## the aqueous equilibrium [PtCl(H2O)3]⁺ ⇌ [PtCl(OH)(H2O)2] + H⁺
ωB97M-V/SMD//B3LYP-D4 with 12 explicit outer waters plus a DLPNO-CCSD(T) correction found without them results
remark: the same calculation in ωB97M-V/SMD missed its lab check; the method's mean absolute error on like measurements is 1.9 log units
dissociation constant (pKa, 25 °C): 5.7

## BaIn [Cmcm], r²SCAN geometry, c < a < b setting
DFT-r2SCAN results
specific Sharvin conductance, (001) plane: 0.122 ×10¹⁵ S/m²
specific Sharvin conductance, (100) plane: 0.121 ×10¹⁵ S/m²
specific Sharvin conductance, (010) plane: 0.108 ×10¹⁵ S/m²
specific Sharvin conductance, (110) plane: 0.122 ×10¹⁵ S/m²
specific Sharvin conductance, (101) plane: 0.130 ×10¹⁵ S/m²
specific Sharvin conductance, (011) plane: 0.122 ×10¹⁵ S/m²

## reaction Ta(N(CH3)2)(NH2)* + H* → Ta(NH2)* + HN(CH3)2* on N-terminated ε-TaN(10-11)
harmonic transition-state theory on r²SCAN+rVV10//rev-vdW-DF2 results
remark: the same calculation in rev-vdW-DF2 missed its lab check on barriers
log₁₀(k1/s⁻¹), forward step, per site with θ = 1 for each adsorbed reactant, T = 200 °C: -12.7
log₁₀(k1/s⁻¹), forward step, per site with θ = 1 for each adsorbed reactant, T = 300 °C: -8.2
log₁₀(k1/s⁻¹), forward step, per site with θ = 1 for each adsorbed reactant, T = 400 °C: -5.0
log10(k_rev/s⁻¹) at 300 °C, per site at unit coverages: 2.0

## low-density non-crystalline InGaZnO4 (mass density 4.75 g/cm³), O atom (bonded to 1 In, 1 Ga and 2 Zn; 3.26 Å from the defect) at interstitial H (charge +1; as a hydroxyl; nearest metals Zn at 2.3 Å, Zn at 2.4 Å, In at 2.6 Å, Zn at 2.7 Å and Ga at 2.9 Å)
DFT-r2SCAN results
remark: such values missed their lab check; a learned potential made the glass
¹⁷O quadrupole coupling constant (C_Q): 3.28 MHz
asymmetry parameter of the nuclear quadrupole interaction: 0.55

## nickel monosilicide (NiSi) [Pnma], Mg on the Ni site
PBEsol on r²SCAN geometries results
remark: not checked against measurements
E_sol(Mg), μ_Mg = E_bulk(Mg), μ_Ni = E_bulk(Ni): 2.88 eV

## gas-phase dissociation GaH2Ph⁺ → GaHPh + H⁺
ωB97M-V//ωB97X-D3(BJ) results
remark: not checked against measurements
dissociation energy (T = 0 K): 8.02 eV

## ion-pair production in the gas phase (e + Pt(CO)2(PF3) → CO⁺ + Pt(CO)(PF3)⁻ + e)
ωB97M-V//ωB97X-D3(BJ) results
remark: not checked against measurements
0 K thermochemical threshold energy: 14.40 eV

## otherwise clean GaAs(001)-c(4×4)α, reaction AsH3(g) + CH3* → AsH2* + CH4(g) (exchange with a surface group; the molecule's H atom bonds to the surface group's C atom, and the rest of the molecule stays on the surface) at a surface Ga atom, a neighbouring As bears H, the dimer is the middle one of its block, 1.28 nm² cell
r²SCAN+rVV10 results
ZPE(TS) − ZPE(adsorbed state): -0.07 eV
ΔE_ZPE of the TS with respect to the separated reactants: -0.02 eV
change in zero-point energy on adsorption, before reaction: 0.05 eV
zero-point vibrational contribution to the energy of reaction, from isolated reactants to isolated products: 0.06 eV

## SiH2Br adsorbed on Si/Ti-terminated C54-TiSi2(131) (axes a < b < c)
RPBE//rev-vdW-DF2 results
remark: the same calculation in rev-vdW-DF2 missed its lab check
formation energy relative to SiH4(g), HBr(g) and H2(g): -1.61 eV

## manganese–platinum neutral-atom pair in isolation, lowest potential curve found, separated-atom asymptote set to zero
scalar-relativistic CCSD(T) results
remark: not checked against measurements; lacks spin-orbit coupling, which matters here; less sure, as one determinant describes the pair poorly
potential energy of interaction with the atoms 1.8 Å apart: 0.772 eV
potential energy of interaction with the atoms 2 Å apart: -1.706 eV

## cubic boron nitride, Zn on the B site, 1E20 defects/cc, defect charge -1, free-carrier scattering off
PBEsol (partly with r²SCAN force constants) + T-matrix and Boltzmann transport results
remark: the same calculation in r2SCAN missed its lab check on dopants that give free carriers
LTC at 300 K with the defect modelled solely by its mass difference ΔM: 374 W/m-K

## reaction Mo(N(CH3)2)2* → Mo(CH3NCH2)(N(CH3)2)* + H* on Mo(110)
r²SCAN+rVV10//rev-vdW-DF2 results
remark: this method puts whole depositions too far uphill
reaction energy E_rxn, non-interacting separate adsorbates: -0.88 eV

## amorphous In-Ga-Zn oxide (In:Ga:Zn = 1:3:2), Ga atom (neighbours O at 1.80, 1.80 and 1.81 Å; nearest metal Zn at 2.99 Å; 1.82 Å from the defect) at an O vacancy (charge +1; the missing O was bonded to 2 In, 1 Ga and 1 Zn; nearest metals In at 1.7 Å, Ga at 1.8 Å, Zn at 2.6 Å, In at 2.6 Å and Ga at 3.7 Å)
LAK on r²SCAN geometries results
remark: not checked against measurements; a learned potential made the glass; the isotropic part lacks core polarization; this form is never the stable one in HSE06
Fermi contact term of the ⁶⁹Ga nucleus: 178 MHz
⁶⁹Ga hyperfine tensor eigenvalue closest to zero: 142 MHz
⁶⁹Ga hyperfine principal value (intermediate in magnitude): 144 MHz
principal ⁶⁹Ga HFCC (largest in magnitude): 247 MHz

## zincblende indium(III) arsenide [F-43m], Sb on the In site
DD-RSH-CAM results
remark: this charge state isn't settled
distance between Sb and its nearest neighbor As in the +2 charge state: 2.63 Å
off-center displacement of Sb (charge state +2): 0.01 Å

## amorphous indium gallium zinc oxide with an atomic ratio of In:Ga:Zn = 1:2:1, In atom (neighbours O at 2.10, 2.10, 2.15, 2.29 and 2.52 Å; nearest metal Ga at 2.90 Å; 4.45 Å from the defect) at an O vacancy holding one H (charge 0; as H on metal; the missing O was bonded to 1 In, 1 Ga and 1 Zn; nearest metals In at 2.0 Å, Zn at 2.1 Å, Ga at 2.5 Å, Ga at 3.2 Å and Zn at 3.5 Å)
HSE06 on r²SCAN geometries results
remark: not checked against measurements; a learned potential made the glass; this method's Ga and In couplings were 30 to 70% too small in two measured radicals; the isotropic part lacks core polarization; this form is never the stable one in HSE06
A_iso(¹¹⁵In): 1365 MHz
A_min(¹¹⁵In) (hyperfine principal value of smallest magnitude): 1304 MHz
¹¹⁵In hyperfine coupling tensor principal component (intermediate in magnitude): 1308 MHz
principal hyperfine parameter Aii of ¹¹⁵In (largest in magnitude): 1482 MHz

## amorphous indium gallium zinc oxide with an atomic ratio of In:Ga:Zn = 2:1:2, O atom (bonded to 2 In, 1 Ga and 1 Zn; 2.96 Å from the defect) at interstitial H (charge -1; as a hydroxyl; nearest metals Ga at 2.3 Å, In at 2.4 Å, Zn at 2.7 Å, In at 2.7 Å and Zn at 2.8 Å)
HSE06 on r²SCAN geometries results
remark: such values missed their lab check; a learned potential made the glass; it may ionize in a larger cell; metals trap two of the electrons, and in HSE06 such forms are almost never as stable as charge +1
¹⁷O quadrupole coupling constant (C_Q): -1.73 MHz

## the aqueous cleavage of the Ge-O bond of Ge(OH)3-OSiH3 (a cluster model of SiGe's oxide) by H2PO4⁻, 3 further explicit waters, etchant at 1 mol/L, associative path
ωB97M-V/C-PCM//B3LYP-D4 results
remark: this method missed its lab check
Δ‡G at 25 °C (greatest increase from the reactants or any preceding local minimum): 23.9 kJ mol⁻¹
base-10 logarithm of the per-bond Eyring rate in s⁻¹ at 25 °C and an etchant concentration of 1 mol L⁻¹: 8.6

## CH3OH* → CH3* + OH* on CO-precovered Rh(111) (9.9 CO/nm²), 1.01 nm² of surface per periodic cell
r²SCAN+rVV10//rev-vdW-DF2 results
remark: the same calculation in rev-vdW-DF2 missed its lab check on clean surfaces' barriers; the barrier may be too high, as the path starts above the reactants' lowest state; the slab's lower magnetic state isn't used
activation energy from the adsorbed reactant: 2.18 eV
reverse activation energy relative to the separately adsorbed products: 1.73 eV
ETS − E(gas-phase reactant): 1.19 eV
TS energy shift, covered minus clean surface, gas-referenced: 0.09 eV

## a free-standing (011) film of 16 cation layers cut from monoclinic (P21/c) Hf0.5Zr0.5O2, Hf and Zr in alternate planes, bare
r²SCAN+rVV10 results
remark: not checked against measurements
surface stress f along the 5.11 Å cell axis (f > 0 for tension): -1.51 N/m
surface stress ⊥ 5.11 Å cell edge (+ tensile, − compressive): 2.06 N/m
magnitude of the shear component of the surface stress along the 5.11 Å axis: 0.23 N/m

## wurtzite CdSe [P63mc], Al on Cd's site
DFT-HSE06 results
remark: this method missed its lab check
highest stable charge state: 1 e
lower end of the stable charge-state range: 0.00 e

## gaseous Sc(Me-amd)3, Me-amd: N,N'-dimethylacetamidinate
PBE0-D3(BJ) results
permanent dipole moment: 0.03 D
E_HOMO: -5.36 eV
calculated HOMO/LUMO gap, ΔE(H-L): 5.06 eV
zero-point energy (ZPE): 1028.9 kJ mol⁻¹
standard entropy S° at 298 K: 758 J/(mol K)

## a single Cu adatom on Cu(100) with Ir in a quarter of its top layer
r²SCAN+rVV10 results
remark: not checked against measurements; the adatom is partly embedded, or the surface buckles under it; the added element's arrangement is assumed
minimum activation energy for surface diffusion by hopping: 0.474 eV

## titanium–mercury neutral-atom pair in isolation, collision treated classically, repulsive wall only, lowest state found, as a function of relative translational energy
scalar-relativistic PBE0 results
remark: not checked against measurements
diffusion cross-section Q⁽¹⁾ at E = 100 eV: 4.61 Å²
diffusion cross-section Q⁽¹⁾ at E = 300 eV: 2.86 Å²
diffusion cross-section Q⁽¹⁾ at E = 1000 eV: 1.59 Å²
diffusion cross-section Q⁽¹⁾ at E = 3000 eV: 0.852 Å²

## gaseous P(OMe)⁺, doublet, cation of: methoxophosphorus
ωB97X-D3(BJ) results
ZPVE: 1.154 eV
lowest normal-mode frequency (harmonic): 126 1/cm
maximum harmonic wavenumber ν̃_max: 3235 1/cm

## Al [Fm-3m], N-N pair (interstitial N), 108-site supercell, 3.20 Å apart, sharing no host neighbours, each N beside 4 Al
DFT-r2SCAN results
remark: not checked against measurements; the interaction reaches far, so further shells and periodic images may matter
binding energy (positive for attraction): 0.186 eV

## helium–vanadium neutral-atom pair in isolation, lowest state found, V(r)/(Z_1Z_2e²/4πε_0r)
scalar-relativistic r²SCAN results
remark: not checked against measurements; r2SCAN's free V atom has a configuration that isn't the lowest in CCSD(T)
Coulomb screening factor for atoms 0.45 Å apart: 0.118
Coulomb screening factor for atoms 0.5 Å apart: 0.0973
Coulomb screening factor for atoms 0.6 Å apart: 0.0690
Coulomb screening factor for atoms 0.7 Å apart: 0.0506
Coulomb screening factor for atoms 0.8 Å apart: 0.0373
Coulomb screening factor for atoms 0.9 Å apart: 0.0271

## bare W(100) slab, one impact of a neutral 15 eV He atom, incident along the normal, on a line that passes 1.45 Å from W at the top and 1.35 Å from W 1.5 Å below the top, slab at 0 K
r²SCAN molecular dynamics results
remark: not checked against measurements; one trajectory, not a mean
relaxed depth of the He that stays (below the host's highest atom, negative above it): 6.4 Å
distance from the He that stays to the nearest W atom (after relaxing): 1.83 Å
number of the slab's bonds left broken (between the atoms that remain, after relaxing): 0.00

## gas-phase dissociative ionization e⁻ + TaCl5(SMe2) → TaCl5⁺ + Me2S + 2 e⁻
B2GP-PLYP-D3(BJ)//ωB97X-D3(BJ) results
remark: not checked against measurements
0 K thermochemical threshold energy: 11.33 eV

## regular Hf-O bond near the interface of amorphous HfO2 on monolayer WS2, 2.2 Å into the amorphous HfO2 from interface 1, total charge 0, reaction: Hf-O + H2 → Hf-H + H-O
HSE06+D3(BJ) results
remark: one path at one site in one model; not checked against measurements
initial-state energy, EIS, with the lone neutral site and H2 in the gas phase as the energy zero: 0.31 eV
apparent activation energy relative to the separated neutral site and gas-phase H2: 0.96 eV
energy of the final state with respect to the neutral site plus free H2: 0.73 eV

## gas-phase reaction SiH3OCH(CH3)2 → CH3CHCH2 + SiH3OH
RPBE//PBE0-D3(BJ) results
remark: the same calculation in ωB97M-V missed its lab check on main-group barriers
enthalpy of activation at 298 K for a single step: 207.8 kJ mol⁻¹

## one Ag atom on free-standing monolayer GaS with one S vacancy in the upper face
RPBE on r²SCAN+rVV10 geometries results
remark: not checked against measurements
penetration barrier from above, relative to the landing site: 2.12 eV
bottom-to-top penetration barrier (Eb) from the as-landed adsorbed state: 1.44 eV

## IrAl [Pm-3m], random distribution of aluminum vacancies, c = 2.8/100 per lattice site, or 6% relative to Al sites only
DFT-PBEsol results
RMS atomic displacement from lattice sites: 0.04 Å
largest principal strain against the perfect crystal at equal volume (in any cell, uncertain by up to 2 points): 0.1 %